First-principles data

GaIn4P4Sb(010) surface (Imm2), 4.2 Å slab / HISS+SOC / calculated band gap: 1.46 eV
GaGe3Ti2(010) surface (Amm2), 10.9 Å slab / DFT-HSE06 / calculated band gap: 0.00 eV
As2Ga4NP (Pmm2), carbon substitutional on nitrogen (C_N), 1 out of 4 / DFT-r2SCAN / substitution energy: 1.76 eV
orthorhombic CoGeMn(001) surface, 3.5 Å slab / PBEsol+SOC / calculated band gap: 0.00 eV
GeO4Sr2 (Ama2), yttrium substitutional on strontium (Y_Sr) (15-fold site), 1 out of 8 / B3LYP / calculated widest gap near the Fermi level: 2.501 eV / calculated gap between filled and empty levels: 1.865 eV / net spin moment of the cell: 1 μB / largest spin moment on one atom: 0.216 μB
RhSnZn(110) surface (F-43m), 10.7 Å slab / DFT-HSE06 / calculated band gap: 0.00 eV
GeSb2Te4 (Pbam), neutral Sb-on-Ge antisite, 28-atom cell, from the pure elements / optB88-vdW (remark: doubtful: it includes the strain energy of another functional's geometry) / formation energy: 0.40 eV
AgMgPdY (F-43m) / DFT-r2SCAN / density of states within about 0.2 eV of the Fermi level: 0.622 states/eV per atom / mean Fermi velocity: 6.222 10⁵ m/s
C6Nb5Ti (C2/m), neutral niobium vacancy (V_Nb) (site 3 of 3), relative to the pure elements, supercell of 36 atoms / DFT-PBEsol (remark: doubtful) / formation energy: 5.52 eV
RbMgAgTe2 (I-4m2) / DFT-HSE06 / calculated band gap: 2.30 eV
CrFeGaMn (F-43m), copper substitutional on manganese (Cu_Mn), 1 out of 8 / MACE-MPA-0 (machine-learned potential) / substitution energy: 0.63 eV
O6Sb2U (C2/m), 2D sheet, N = 2 layers / DFT (LDA) (remark: doubtful) / mean electron effective mass: 4.32 electron masses
La4Mg3Sc (P4/mmm) / PET-OMat-S (machine-learned potential) / bulk modulus: 33 GPa
spinel GeNi2O4 / PBEsol+U / largest spin moment on one atom: 1.726 μB [observed: ordered moment 2.2 μB (spinel, for Ni, neutron diffraction)]
Mo2RhTa3, (010) slab, around 13 Å thick, {110} surface in the parent cubic setting / DFT-r2SCAN / density of states within about 0.2 eV of the Fermi level: 0.763 states/eV per atom
Sc2PdAg (P4/mmm), (110) surface, 7.0 Å film / r2SCAN+D3(BJ)-ATM / surface energy: 1.41 J/m²
HgMgSe2 (Pna2_1) / TM (remark: doubtful: it includes the strain energy of another functional's geometry) / formation energy: -0.67 eV per atom
RhTi2 (I4/mmm) / vdW-DF-cx / density of states within about 0.2 eV of the Fermi level: 0.499 states/eV per atom / mean Fermi velocity: 3.928 10⁵ m/s
As2SSe2 (R-3m), sheet, 1 layer / PBEsol+D3(BJ) / ionization potential: 5.27 eV
CdI2 (P-3m1), 2D sheet, number of layers: 1 / DFT (LDA) / electron affinity: 4.01 eV
Co2Se2Tl(101) surface (I4/mmm), 3.6 Å slab / BEEF-vdW / work function: 4.61 eV
NbWAlC (P-3m1), Hg substituting for Al, 1 in 8 / HISS+SOC / density of states within about 0.4 eV of the Fermi level: 0.316 states/eV per atom
InSb2Se (P-1) / DFT-HSE06 (remark: doubtful: it includes the strain energy of another functional's geometry) / formation energy: -0.24 eV per atom
Ba3Ni2O6 (I4/mmm) / DFT-PBEsol (remark: without LO-TO splitting) / highest zone-center phonon frequency: 499 cm⁻¹